Computed values

* Sc3TiSn2N2 in P3m1, No. 156: BEEF-vdW heat of formation -1.18 eV per atom
* Si2S3O in C2, No. 5: GAM εs 6.3
* K2HfF4Cl2 in C2/m, No. 12: DFT (PBEsol) cell volume per atom 20.5 Å³ per atom
* RbO2Cl in Cmcm, No. 63, +5.4% shear strain between [001] and [100]: PBEsol+D3(BJ) (remark: without LO-TO splitting) maximum zone-center phonon frequency (no LO-TO splitting) 824 1/cm
* TiTaWRu3 in P3m1, No. 156: SOGGA cell volume per atom 14.7 Å³ per atom
* F in P2_1/c, No. 14: DFT-LDA cell volume per atom 11.4 Å³ per atom
* Zn2RhCu in P4mm, No. 99: HSE06 hybrid DFT (remark: doubtful: it includes the strain energy of another functional's geometry) heat of formation -0.22 eV per atom
* CsZnAs in P6_3/mmc, No. 194: PET-OMAD-S (machine-learned potential) heat of formation -0.42 eV per atom
* Cd3ZnS3Se in P3m1: DFT-LDA cell volume per atom 23.6 Å³ per atom
* CdHg2S2Se in C2, No. 5: DFT (PBEsol) polycrystalline transverse sound velocity 1.392 km/s, θD from the mean sound velocity 161.1 K
* MnCu2Al in Fm-3m, No. 225, on the lattice of MnNi2Al: DFT-LDA minimum optical phonon frequency ω_min at the Γ point (imaginary modes negative) 186.6 1/cm
* LaCu2InO4 in P-3m1, -3% biaxial strain in the (0001) plane: AM05 calculated Eg 0.55 eV